DFT results

Within r2SCAN+rVV10, a single Ir atom adsorbed on Au(100) (remark: the adatom is metastable, as it's lower once it enters or rearranges the surface; functionals disagree on its spin) is found to have an energy change on exchange with a surface atom of -0.763 eV.